Computed values

crystal	space group	method	formation enthalpy [eV/atom]
AgRh2Gd3	P4/mmm, #123	r²SCAN	-0.61
Hf3ScP4	P2/c, #13	r²SCAN	-1.47